Crystal & System & Method & Remark & Result \\
\hline
HfSSe on SnS2 with the S plane at the interface (S-Hf-Se upward), AbC AbC stacking & sites lettered from the bottom, anions in capitals, strained to a common lattice & LDA & not checked against measurements & valence-band maximum (VBM) vs. vacuum above the slab -5.840 eV; E_CBM − E_vac (top side) -5.513 eV \\
SnS2 under PtSSe (S-Pt-Se from the bottom), AbC BaC-stacked bilayer & sites lettered from the bottom, anions in capitals, strained to a common lattice & optB86b-vdW & not checked against measurements & valence-band maximum (VBM) vs. vacuum above the slab -5.541 eV; E_CBM − E_vac (top side) -4.900 eV \\
a 5-layer stack of H-MoTe2 in AbA BcB CaC BcB AbA stacking & sites lettered from the bottom, anions in capitals & optB86b-vdW & not checked against measurements & valence-band maximum (VBM) vs. vacuum above the slab -4.879 eV; E_CBM − E_vac (top side) -4.048 eV \\
bilayer of GaSe-type GaInS2 (S-Ga-In-S from the bottom) on HfSe2 in AbC AbbA stacking & sites lettered from the bottom, anions in capitals, strained to a common lattice & HSE06 on r2SCAN+rVV10 geometries & not checked against measurements & E_VBM(Γ) − E_vac (top side) -6.448 eV; fraction of the VBM state localized on layer 1 from the bottom 100 %; fraction of the VBM state localized on layer 2 from the bottom 0.00 %; E_CBM(M) − E_vac (top side) -5.251 eV; fraction of the CBM state localized on layer 1 from the bottom 99 %; fraction of the CBM state localized on layer 2 from the bottom 1 % \\
AbC BcA-stacked HfSSe/HfS2 heterobilayer with HfSSe on top, ordered Se-Hf-S from the bottom & sites lettered from the bottom, anions in capitals, strained to a common lattice & r2SCAN+rVV10 & not checked against measurements & E_VBM(Γ) − E_vac (top side) -6.034 eV; fraction of the VBM state localized on layer 1 from the bottom 0.00 %; fraction of the VBM state localized on layer 2 from the bottom 100 %; E_CBM(M) − E_vac (top side) -5.101 eV; fraction of the CBM state localized on layer 1 from the bottom 55 %; fraction of the CBM state localized on layer 2 from the bottom 45 % \\
AbC BcA-stacked SnSSe/HfSe2 heterobilayer with SnSSe on top, ordered Se-Sn-S from the bottom & sites lettered from the bottom, anions in capitals, strained to a common lattice & rev-vdW-DF2 with spin-orbit coupling & not checked against measurements & E_VBM(Γ) − E_vac (top side) -5.934 eV; fraction of the VBM state localized on layer 1 from the bottom 98 %; fraction of the VBM state localized on layer 2 from the bottom 2 %; E_CBM(M) − E_vac (top side) -5.751 eV; fraction of the CBM state localized on layer 1 from the bottom 45 %; fraction of the CBM state localized on layer 2 from the bottom 55 % \\
an antiparallel bilayer of GaSe-type AlSe on ZrS2 in AbC AccA stacking & sites lettered from the bottom, anions in capitals, strained to a common lattice & LDA & not checked against measurements & valence-band maximum (VBM) vs. vacuum above the slab -6.014 eV; E_CBM − E_vac (top side) -5.388 eV \\
bilayer of GaSe-type Ga2SSe (S-Ga-Ga-Se from the bottom) on ZrS2 in AbC AccA stacking & sites lettered from the bottom, anions in capitals, strained to a common lattice & HSE06 on r2SCAN+rVV10 geometries & not checked against measurements & valence band maximum with respect to the top-side vacuum level, at 0.17 of the Γ→K distance -6.343 eV; fraction of the VBM state localized on layer 1 from the bottom 10 %; fraction of the VBM state localized on layer 2 from the bottom 90 %; E_CBM(M) − E_vac (top side) -4.906 eV; fraction of the CBM state localized on layer 1 from the bottom 99 %; fraction of the CBM state localized on layer 2 from the bottom 1 % \\
an α-In2Se3-type monolayer of Ga2SeTe2 (Se-Ga-Te-Ga-Te from the bottom) & relaxed from a polar start, fourfold metal below and sixfold above & PBEsol with spin-orbit coupling & not checked against measurements; rough, as the gap is nearly or fully closed; another form is lower than the polar one & VBM with respect to the top-side vacuum level (at 0.21 of the way from Γ to M) -4.771 eV; E_CBM(M) − E_vac (top side) -4.892 eV \\
R-type (parallel) bilayer GaS with the stacking sequence AbbA BccB & at -4% biaxial strain, sites lettered from the bottom, anions in capitals & rev-vdW-DF2 & not checked against measurements & valence-band maximum (VBM) vs. vacuum above the slab -6.410 eV; E_CBM − E_vac (top side) -4.008 eV \\
bilayer of GaSe-type Ga2SSe (Se-Ga-Ga-S from the bottom) on PtSe2 in AbC AbbA stacking & sites lettered from the bottom, anions in capitals, strained to a common lattice & rev-vdW-DF2 with spin-orbit coupling & not checked against measurements & valence band maximum with respect to the top-side vacuum level, at 0.25 of the Γ→K distance -5.596 eV; fraction of the VBM state localized on layer 1 from the bottom 71 %; fraction of the VBM state localized on layer 2 from the bottom 29 %; vacuum-aligned CBM (top-side vacuum, 0.48 of the way from Γ to M) -4.554 eV; fraction of the CBM state localized on layer 1 from the bottom 93 %; fraction of the CBM state localized on layer 2 from the bottom 7 % \\
α-In2Se3-type monolayer of GaInSeTe2 with Te-Ga-Se-In-Te stacking from the bottom & relaxed from a polar start, fourfold metal below and sixfold above & HSE06 on r2SCAN+rVV10 geometries & not checked against measurements & E_VBM(Γ) − E_vac (top side) -5.782 eV; CBM energy at the Γ point referenced to the top-surface vacuum level -4.747 eV \\
a bilayer of MoSSe (Se-Mo-S from the bottom) on MoSSe (S-Mo-Se from the bottom) in AbA BcB stacking & at +2% biaxial strain, sites lettered from the bottom, anions in capitals & optB86b-vdW & not checked against measurements & valence-band maximum (VBM) vs. vacuum above the slab -5.921 eV; E_CBM − E_vac (top side) -4.877 eV \\
pair of parallel-oriented WSi2N4 septuple layers stacked AbBcBbA BcCaCcB from bottom to top & under a vertical pressure of 4 GPa, sites lettered from the bottom, anions in capitals & optB86b-vdW & not checked against measurements & valence-band maximum (VBM) vs. vacuum above the slab -4.939 eV; E_CBM − E_vac (top side) -3.199 eV \\
bilayer of GaSe-type Ga2SSe (S-Ga-Ga-Se from the bottom) on SnS2 in AbC AccA stacking & sites lettered from the bottom, anions in capitals, strained to a common lattice & rev-vdW-DF2 & not checked against measurements & valence-band maximum (VBM) vs. vacuum above the slab -5.998 eV; E_CBM − E_vac (top side) -5.138 eV \\
PtSSe/GaS van der Waals bilayer in AbbA CaB stacking, upper PtSSe layer with Se facing GaS, S facing vacuum and Pt in between & sites lettered from the bottom, anions in capitals, strained to a common lattice & HSE06 on r2SCAN+rVV10 geometries & not checked against measurements & valence band maximum with respect to the top-side vacuum level, at 0.03 of the Γ→K distance -6.916 eV; fraction of the VBM state localized on layer 1 from the bottom 0.00 %; fraction of the VBM state localized on layer 2 from the bottom 100 %; E_CBM(0.77 Γ→K) − E_vac (top side) -4.648 eV; fraction of the CBM state localized on layer 1 from the bottom 1 %; fraction of the CBM state localized on layer 2 from the bottom 99 % \\